LAK on r2SCAN geometries gives an O atom (bonded to 1 In and 3 Zn; 3.30 Å from the defect) at interstitial H (charge -1; as a hydroxyl; nearest metals Ga at 2.4 Å, Zn at 2.6 Å, In at 2.8 Å, Ga at 3.1 Å and Zn at 3.3 Å) in amorphous InGaZnO4 (remark: such values missed their lab check; a learned potential made the glass; metals trap two of the electrons, and in HSE06 such forms are almost never as stable as charge +1; includes a lasting rearrangement of the glass) a C_Q(¹⁷O) of -1.60 MHz.

r2SCAN-D4//ωB97X-D3(BJ) gives the gas-phase ion-pair formation e⁻ + InMe(PH3) → InMe⁻ + PH3⁺ + e⁻ (remark: not checked against measurements) a 0 K thermochemical threshold energy of 9.54 eV.